Simulation summary

VCrF6 [R-3] was studied in DFT (LDA) (remark: doubtful: it includes the strain energy of another functional's geometry), where its excess enthalpy over a mechanical mixture of R-3c VF3 and R-3c CrF3 equals 10.18 meV atom⁻¹.